According to DD-r²SCANH, Ga3AlP4 [P-4m2] (+1.5% biaxial strain in the (001) plane, other dimensions held) has a theoretical band gap of 2.2 eV.

At the HSE06 level, zinc-blende cadmium(II) sulfide (-2% [110] uniaxial strain) shows a theoretical smallest direct gap of 1.843 eV. Experiment gives unstrained CdS (sphalerite, F-43m) a band gap of 2.42 eV (298 K).

According to r2SCAN, MgYZnGa [F-43m] has a lowest optical phonon at the zone centre (negative if imaginary) of 124.0 cm⁻¹.

At the PBEsol level, 3R-ScCuO2 shows an elastic constant C33 of 392.2 GPa, an elastic constant C44 of 18.54 GPa and a Poisson's ratio (Hill average) of 0.359.